DFT results

Q: What does r2SCAN+rVV10 give for F2/a-InGaZnO4, clean amorphous surface (not dissociated, surface concentration 0.86E14 cm-2) (remark: one small patch, and a learned potential made the glass; at best metastable, as a reacted form is lower in r2SCAN+rVV10)?
A: The surface distortion energy is 0.00 eV, the distortion energy of the adsorbate, E_dist,ads is 0.00 eV, the interaction energy (E_int) of the distorted fragments, adsorbate and surface is -0.21 eV, the non-local dispersion part of the adsorption energy is -0.10 eV, the zero-point energy change upon adsorption (ΔZPE) is 0.02 eV and the highest-frequency harmonic mode of the adsorbate is 922 cm⁻¹.

Task: estimate the ωB97X-D3(BJ) result for gaseous SnMe2Et⁻ (singlet, anion of: ethyldimethyltin).
Answer: q_Hirshfeld(Sn) -0.06 e, Hirshfeld charge per methyl ligand -0.31 e and Hirshfeld charge of the ethyl ligand -0.33 e

Task: estimate the r2SCAN on r2SCAN+rVV10 geometries result for a C atom (bonded to H, 2 C and Mg; C-C 1.39 to 1.44 Å, C-Mg 2.40 Å) of intact adsorbed MgCp2 on Mo(110), with half a layer of O in threefold hollows (2×1) (coverage 0.89 per nm²) (remark: partly dissociated, with a bond stretched by over 18%).
Answer: Bader charge on C in the ground state -0.21 e, Q_Bader of C (final state, incl. core-hole charge) -1.34 e and screening electrons gained by the adsorbate with the core hole (Bader count, which overstates charge transfer) 0.66

Task: estimate the scalar-relativistic r2SCAN result for an isolated He⁰–Ir⁰ atom pair (most stable electronic state found within the spin-unrestricted approach).
Answer: ⟨S²⟩ value at R = 0.1 Å 0.75, ⟨S²⟩ value at R = 0.125 Å 0.75, ⟨S²⟩ value at R = 0.15 Å 0.75, ⟨S²⟩ value at R = 0.2 Å 0.75, ⟨S²⟩ value at R = 0.25 Å 0.75 and ⟨S²⟩ value at R = 0.3 Å 0.75